Simulation summary

Task: estimate the rev-vdW-DF2 result for C2H2Cl2 in P21/c.
Answer: magnetic moment per atom 0.00 μB/atom

Task: estimate the vdW-DF2 result for SiClF3 in P21.
Answer: magnetic moment per atom 0.00 μB/atom

Task: estimate the r2SCAN result for SrTaO2N in P4/mbm.
Answer: magnetic moment per atom 0.00 μB/atom

Q: What does HSE06 give for Ba3Ag3Bi2Sb in P-6m2?
A: The magnetic moment per atom is 0.00 μB/atom.

Q: What does r2SCAN give for La2Pt6Au in R-3m?
A: The magnetic moment per atom is 0.00 μB/atom.

Q: What does r2SCAN+rVV10 give for ZnTaO3F in P21?
A: The magnetic moment per atom is 0.00 μB/atom.

Q: What does r2SCAN+rVV10 give for NdZnSb2 in P4/nmm (remark: 4f moments left out)?
A: The magnetic moment per atom is 0.00 μB/atom.

Task: estimate the PBE result for Be2Ti2O5 in C2/m.
Answer: magnetic moment per atom 0.00 μB/atom

Task: estimate the r2SCAN+rVV10 result for PbMgBr4 in I41/a.
Answer: magnetic moment per atom 0.00 μB/atom

Task: estimate the PBEsol result for Li4UO5 in I4/m.
Answer: magnetic moment per atom 0.00 μB/atom

Task: estimate the r2SCAN result for LiYTe2 in Pnma.
Answer: magnetic moment per atom 0.00 μB/atom

Task: estimate the r2SCAN result for Gd2FeIr3Si4 in P-4m2.
Answer: magnetic moment per atom 0.00 μB/atom

Q: What does r2SCAN+rVV10 give for LuSBr in Pmmn?
A: The magnetic moment per atom is 0.00 μB/atom.

Q: What does r2SCAN give for Rb2KAu7 in P-3m1?
A: The magnetic moment per atom is 0.00 μB/atom.

Task: estimate the r2SCAN result for HfPt8 in I4/mmm.
Answer: magnetic moment per atom 0.00 μB/atom

Q: What does PBE give for B2 TiRh in Pm-3m?
A: The magnetic moment per atom is 0.00 μB/atom.

Task: estimate the r2SCAN result for Fe3Ir3Ga2 in R-3m (remark: the magnetic order is undecided).
Answer: magnetic moment per atom 1.20 μB/atom

Q: What does r2SCAN give for Na2CuCoF6 in P21/c?
A: The magnetic moment per atom is 0.00 μB/atom.

Task: estimate the PBE result for Cs6Pd2Pt in P-3m1.
Answer: magnetic moment per atom 0.00 μB/atom

Task: estimate the r2SCAN+rVV10 result for LiGaI4 in P21/c.
Answer: magnetic moment per atom 0.00 μB/atom

Task: estimate the PBE result for KSrVS4 in P21.
Answer: magnetic moment per atom 0.00 μB/atom

Task: estimate the r2SCAN result for Cs2MgSnO4 in I-4.
Answer: magnetic moment per atom 0.00 μB/atom

Task: estimate the r2SCAN result for Cs2Ta4O11 in Imm2.
Answer: magnetic moment per atom 0.00 μB/atom

Task: estimate the r2SCAN result for Zr2FeP2 in C2/m.
Answer: magnetic moment per atom 0.00 μB/atom